* substrate-free Hf<sub>0.5</sub>Zr<sub>0.5</sub>O<sub>2</sub> film with a thickness of 6 cation layers, cut parallel to the (001) plane of the polar Pca21 crystal, polar axis c, Hf and Zr in alternate planes, 1×2 cell, with 2 × (OH⁻ added on the positive face and H⁺ added on the negative face), doped with 1 Y for Hf and 1 interstitial H per 53 Å² cell, dopants in the middle layers: r2SCAN+rVV10 (remark: not checked against measurements) mean CN_eff(Y) 6.7, mean Y–ligand bond length 2.273 Å, average Bader charge on the yttrium atoms 2.25 e, smallest Y-to-H distance r<sub>min</sub> 2.85 Å, average change in bond vectors far from the dopants 0.04 Å